{"compound": "bare Mo(110) versus amorphous Si3N4 with 4.3 NH2 and 4.3 NH per nm²", "system": "initial uptake of Mo(CO)6 after the inhibitor C6H6 (100 Pa; a full layer wherever it stays), precursor at 10 Pa", "method": "transition-state theory on rev-vdW-DF2//r2SCAN+rVV10 (no better than guessing on published processes)", "remark": "this method missed its lab check on sticking probabilities; first steps on ideal surfaces, not a film's selectivity; one patch of a glass that a learned potential made; the slab has a lower form; this approach missed its lab check on selectivity; uptake on Mo(110) is rough", "log10 of the ratio of the uptake rate on Mo(110) to that on Si3N4 at 150 °C": 2.3, "log10 of the ratio of the uptake rate on Mo(110) to that on Si3N4 at 250 °C": 1.6, "log10 of the ratio of the uptake rate on Mo(110) to that on Si3N4 at 350 °C": 1.1}
{"compound": "alpha-quartz silicon dioxide", "system": "Ge substitutional on Si next to an O vacancy, charge -1, spin 1/2, about C1 symmetry, nucleus: Si with 4 O at 1.57 to 1.63 Å, 3.27 Å from the atom with the most spin", "method": "hybrid DFT (HSE06)", "remark": "a lower, rearranged state exists", "integrated spin magnetization in the atom's Voronoi volume [electrons]": 0.011, "net s-electron spin within the atom's projector augmented-wave sphere [electrons]": 0.003, "p-orbital spin population in the atom's PAW sphere [electrons]": 0.005, "d contribution to the site's PAW-sphere spin magnetisation [electrons]": 0.002}
{"compound": "diamond cubic silicon", "space_group": "Fd-3m", "system": "substitutional Sn dopant next to N in an interstitial position, charge 0, spin 1/2, about Cs symmetry, nucleus: Si with 4 Si at 2.29 to 2.36 Å, 2.29 Å from the atom with the most spin, mean of 2 alike", "method": "hybrid DFT (HSE06)", "remark": "sensitive to the k-mesh; the isotropic part lacks core polarization", "smallest-magnitude principal value of the ²⁹Si hyperfine tensor [MHz]": -12.2, "middle principal silicon-29 HFC value by magnitude [MHz]": -13.2, "largest-magnitude principal component of A(²⁹Si) [MHz]": -16.7}
{"compound": "InGaZnO4 (amorphous, low density, 5.53 g/cm³)", "system": "Zn atom (bonded to 5 O; to 4 O without the defect; 2.33 Å from the defect) at interstitial H (charge -1; as a hydroxyl; nearest metals Zn at 2.3 Å, In at 2.6 Å, Zn at 2.9 Å, In at 2.9 Å and Ga at 2.9 Å)", "method": "HSE06 on r2SCAN geometries", "remark": "such values missed their lab check; a learned potential made the glass; metals trap two of the electrons, and in HSE06 such forms are almost never as stable as charge +1", "⁶⁷Zn quadrupolar coupling constant C_Q [MHz]": -15.6}
{"compound": "alpha-gallium(III) oxide", "system": "P substitutional on O, charge state -1, free-carrier scattering neglected, defect concentration 1 × 10²⁰ cm⁻³, directionally averaged", "method": "HSE06 (partly with r2SCAN force constants) + T-matrix and Boltzmann transport", "remark": "the same calculation in r2SCAN missed its lab check on dopants that give free carriers; the defect's scattering is probably a little low", "phonon thermal conductivity at 300 K with mean free paths limited to 20 nm by boundary scattering [W m-1 K-1]": 4.85, "phonon thermal conductivity at 300 K with mean free paths limited to 100 nm by boundary scattering [W m-1 K-1]": 6.84, "phonon thermal conductivity at 300 K with mean free paths limited to 1000 nm by boundary scattering [W m-1 K-1]": 9.56}
{"compound": "gaseous Hf(OMe)2", "system": "name: dimethoxohafnium", "method": "ωB97X-D3(BJ)", "distance from the hafnium centre to a ligand oxygen atom [Å]": 1.906, "O–Hf–O angle [°]": 147}
{"compound": "WSi2 (tungsten disilicide)", "space_group": "I4/mmm", "system": "freestanding 1.17 nm thick membrane with (001) surface orientation, made, 9 atomic layers, Si termination top and bottom, bulk-truncated d12(Si–W) = 1.29 Å", "method": "PBEsol on rescaled r2SCAN geometries", "remark": "not checked against measurements", "energy ΔE above the bulk crystalline phase (T = 0 K) [eV per atom]": 0.403, "excess energy per unit nominal surface area at 0 K [J/m²]": 2.82}
{"compound": "decomposition of adsorbed cyclo[CH(O)CH2CH2CHCHCH] to adsorbed 1,3-cyclohexadiene and adsorbed O on Mo(110)", "system": "chd: 1,3-cyclohexadiene", "method": "rev-vdW-DF2", "O-C bond length in the transition state (breaking bond) [Å]": 1.81, "modulus of the imaginary harmonic frequency of the transition structure on a rigid slab [cm⁻¹]": 428, "net Bader charge of the adsorbate at the transition state [e]": -1.55, "E_ZPE(TS) − E_ZPE(IS) [eV]": -0.05}
{"compound": "Co at the Σ13 (431)[-111] STGB in fcc Cu", "system": "solute concentration at the boundary of 1 atom/0.98 nm²", "method": "DFT (PBEsol)", "remark": "only its sign in r2SCAN was checked against measurements", "Rice-Wang strengthening energy per solute atom (positive = strengthening, negative = embrittling), solute in its most stable site on either fracture surface [eV]": -0.15}
{"compound": "AlH2* dissociation to AlH* + H* on the NiAl(110) surface exposing both Al and Ni", "method": "RPBE//rev-vdW-DF2", "activation barrier relative to the adsorbed reactant [eV]": 0.11}
{"compound": "a free-standing (0001) film of 4 cation layers cut from wurtzite (P63mc) ZnO", "system": "2×2 cell, with 2 × (OH⁻ added on the positive face and H⁺ added on the negative face) per 36 Å² cell", "method": "one-shot HSE06 on r2SCAN+rVV10 orbitals and geometries", "remark": "this method missed its lab check; sensitive to the arrangement of H; the k-mesh can miss a band edge", "ionization energy from the bulk VBM at the positive polar surface [eV]": 5.27, "bulk-based ionization potential (IP) of the negative polar face [eV]": 6.01}
{"compound": "sapphire (aluminum oxide)", "system": "H in an interstitial position next to interstitial O, charge -1, C1 symmetry, local vibrational mode: the 2nd highest of 5, a bend or wag of H across its bond to O", "method": "HSE06 at r2SCAN's lattice", "harmonic vibrational frequency (80-site supercell, single k-point) [cm⁻¹]": 1293}
{"compound": "amorphous mixed oxide of indium, gallium and zinc in the atomic proportions 3:1:2", "system": "O atom (bonded to 1 In, 1 Ga and 2 Zn at 1.91 to 2.11 Å), pristine, quenched model 1", "method": "r2SCAN with semicore states", "remark": "such values missed their lab check; a learned potential made the glass", "C_Q(¹⁷O) [MHz]": 1.68}
{"compound": "gaseous SeOBr2⁻", "system": "doublet, anion of: dibromooxoselenium", "method": "ωB97X-D3(BJ)", "selenium–oxygen distance [Å]": 1.620, "distance from the selenium centre to a ligand bromine atom [Å]": 2.616, "Br–Se–Br angle [°]": 162, "Br–Se–O valence angle [°]": 99}
{"compound": "the gas-phase dissociation SiCl4(NHMe2) → SiCl4 + HNMe2", "method": "r2SCAN-D4//ωB97X-D3(BJ)", "remark": "not checked against measurements", "ΔE_diss(0 K) [eV]": 0.16}
{"compound": "regular C–C bond in the near-interface region of SiO2-covered 4H-SiC polar surfaces (structural model 4)", "system": "interface 1 (SiO2 on the silicon face, (0001), of 4H-SiC), 1.1 Å into the 4H-SiC", "method": "DFT (r2SCAN)", "remark": "one site in one model; shallow levels aren't counted", "charge state stable throughout the bandgap of 4H-SiC [e]": 0.00}